Simulation summary

Within DFT (PBEsol), LiRbS (space group P4/nmm, No. 129) is found to have a lowest Γ-point phonon frequency excluding acoustic modes (imaginary reported as negative) of 74.92 1/cm, a direction-averaged lattice contribution to the thermal conductivity at 300 K of 2.442 W m-1 K-1, a lattice thermal conductivity perpendicular to the c axis at 300 K of 2.876 W m-1 K-1, a c-axis component of the lattice thermal conductivity tensor at 300 K of 1.574 W m-1 K-1 and an average κL at 300 K (isotopically pure) of 2.466 W m-1 K-1.
Within r2SCAN meta-GGA, Ba2GaTaO6 (space group Fm-3m) is found to have a static dielectric constant ε0 of 28.1.
Within optB86b-vdW, HfLa2O5 (space group Cmcm, No. 63) is found to have a calculated lowest direct band-gap energy E_dir of 3.573 eV.
Within rSCAN, Co3TiB (space group Pm-3m, No. 221) (remark: doubtful: the average over energy may be far from the value at the Fermi level itself, and can even change the other way) is found to have a D(E) averaged from about 0.2 eV below to about 0.2 eV above EF of 0.315 states/eV per atom.
RuLiF6 (space group P312, No. 149) (+3% equibiaxial strain in (11-20), other strain components zero) was studied in BLYP, where its magnetization M equals 0.38 Bohr magnetons per atom.
VZrS4 (space group P2/m, No. 10) was studied in DFT-LDA, where its magnetization M equals 0.16 Bohr magnetons per atom.
Within r2SCAN+D3(BJ), K4H2ClBr (space group P2/m) (at 4 GPa) (remark: without LO-TO splitting) is found to have a highest optical phonon frequency at Γ of 804 1/cm.
Within HISS, ordered Ga0.25Al0.75As0.5P0.25Sb0.25 (space group Pm, No. 6) is found to have a hole effective mass (harmonic mean over directions) of 0.257 mₑ, an isotropic shear modulus μ (Hill approximation) of 46.23 GPa, an E_Hill of 115.4 GPa, a frequency of the highest optical mode at Γ in the computed cell of 423.9 1/cm, a formation energy referenced to the Amm2 phases of GaAl3As3Sb and GaAl3P3Sb of 1.222 meV atom⁻¹ and a νH of 0.248.